Relaxed structures from a DFT study of Ge on Al's site next to Hf on Al's site in AlN (P63mc)

They can include metastable forms, forms that only their symmetry keeps from distorting, and reference structures, such as a clean host or a free molecule. Many lattices were held, and may come from another functional. Learned potentials proposed many of the starting structures, and made any amorphous part.

A supercell with the defect (78 Al, 1 Ge, 1 Hf and 80 N atoms, charge -2), relaxed in r2SCAN:
160
Lattice="-12.4285 0 0 6.2142 -5.3817 9.9579 -1.5536 13.4542 0" pbc="T T T"
Al -10.873 4.463 0.01
Al -12.421 7.171 0.009
Al -9.338 7.191 0.004
Al -10.947 9.948 0.046
Al -7.792 9.878 0.006
Al -6.227 12.556 0.008
Al -12.384 1.696 0.051
Ge -12.622 12.429 0.14
N -7.745 -0.909 1.897
N -4.69 -0.896 1.902
N -1.729 -0.816 1.866
N -9.31 1.825 1.897
N -6.23 1.784 1.897
N -3.128 1.823 1.894
N -10.871 4.477 1.91
N -7.757 4.488 1.883
N -4.673 4.477 1.877
N -1.561 4.483 1.897
N -3.133 7.135 1.891
N 0.018 7.142 1.904
N -9.322 7.165 1.901
N -6.217 7.177 1.885
N -1.573 9.659 1.867
N -7.772 9.865 1.907
N -4.666 9.867 1.902
N 0.003 1.807 1.959
N -10.863 9.858 1.953
Hf -1.371 11.76 2.203
Al -7.792 0.88 2.501
Al -4.667 0.897 2.482
Al -1.584 0.927 2.507
Al -9.306 3.601 2.484
Al -6.216 3.575 2.469
Al -3.118 3.599 2.481
Al -0.012 3.602 2.507
Al -10.87 6.262 2.493
Al -7.763 6.276 2.467
Al -4.676 6.26 2.471
Al -1.56 6.276 2.475
Al -3.132 8.924 2.493
Al 0.011 8.928 2.509
Al -9.315 8.953 2.499
Al -6.216 8.969 2.477
Al -7.763 11.661 2.499
Al -4.701 11.664 2.506
Al -10.839 1.023 2.655
Al -10.753 11.625 2.655
N -10.595 -0.735 2.834
N -6.179 -1.792 4.396
N -3.112 -1.789 4.4
N -7.77 0.89 4.41
N -4.658 0.897 4.39
N -1.563 0.916 4.412
N -9.307 3.613 4.381
N -6.207 3.577 4.366
N -3.113 3.594 4.384
N -0.025 3.63 4.408
N -7.76 6.271 4.365
N -4.666 6.272 4.369
N -1.562 6.284 4.377
N 1.549 6.27 4.387
N -9.296 8.937 4.388
N -6.208 8.971 4.373
N -3.114 8.958 4.383
N 0.011 8.955 4.407
N -0.033 -1.814 4.481
N -9.16 -1.893 4.565
N 1.547 1.087 4.566
Al 1.61 -0.865 4.77
Al -6.214 7.178 4.95
Al -4.646 -0.897 4.995
Al -1.542 -0.897 4.987
Al -9.293 1.84 5.044
Al -6.212 1.788 4.977
Al -3.116 1.803 4.991
Al -0.035 1.848 5.041
Al -7.754 4.48 4.951
Al -4.666 4.483 4.965
Al -1.573 4.504 4.988
Al 1.554 4.481 4.984
Al -9.32 7.16 4.956
Al -3.112 7.178 4.962
Al -0.007 7.167 4.984
Al 1.583 9.81 5.037
Al -7.763 9.865 4.972
Al -4.65 9.871 4.965
Al -1.554 9.871 4.981
Al -7.709 -0.904 5.054
N 1.575 -0.886 6.829
N -7.761 4.457 6.829
N -9.343 7.178 6.833
N -6.23 7.169 6.832
N -3.107 7.183 6.846
N -6.212 -3.593 6.86
N -3.091 -3.586 6.85
N 0.006 -3.606 6.89
N 3.108 -3.624 6.922
N -7.723 -0.89 6.94
N -4.655 -0.903 6.895
N -1.566 -0.881 6.897
N -6.204 1.789 6.875
N -3.121 1.809 6.893
N -0.032 1.819 6.931
N 3.142 1.807 6.927
N -4.668 4.488 6.851
N -1.573 4.492 6.89
N 1.553 4.481 6.883
N -0.011 7.163 6.879
Al 0.026 -1.782 7.403
Al 3.106 -1.792 7.423
Al 1.555 0.891 7.42
Al -7.798 6.257 7.381
Al -4.668 6.292 7.431
Al -6.201 8.963 7.436
Al -6.194 -1.822 7.512
Al -3.099 -1.803 7.474
Al -7.749 0.899 7.502
Al -4.661 0.891 7.48
Al -1.57 0.904 7.486
Al -6.209 3.586 7.453
Al -3.131 3.606 7.494
Al -0.012 3.606 7.49
Al 3.115 3.596 7.488
Al -1.572 6.286 7.475
Al 1.55 6.28 7.469
Al -3.105 8.969 7.462
Al -0.004 8.956 7.484
Al 3.121 8.96 7.47
N 4.453 6.156 9.199
N -4.615 -4.448 9.281
N 0.003 -1.793 9.339
N 3.108 -1.793 9.349
N 1.544 0.893 9.346
N -6.198 3.563 9.34
N -4.62 6.302 9.28
N -1.546 -4.48 9.365
N 1.551 -4.487 9.382
N 4.664 -4.467 9.353
N -6.2 -1.84 9.407
N -3.098 -1.794 9.373
N -4.661 0.881 9.377
N -1.568 0.909 9.382
N 4.671 0.888 9.394
N -3.146 3.611 9.395
N -0.014 3.604 9.384
N 3.091 3.566 9.371
N -1.565 6.285 9.369
N 1.52 6.284 9.358
Al -0.003 -3.583 9.948
Al 3.111 -3.582 9.945
Al -1.546 -0.897 9.937
Al 1.554 -0.899 9.924
Al 0 1.799 9.937
Al 3.097 1.78 9.948
Al 4.688 4.447 9.945
Al 3.086 7.211 9.94
Al -3.108 -3.599 9.95
Al 4.67 -0.923 9.951
Al 1.559 4.497 9.956
Al -3.125 7.182 9.953
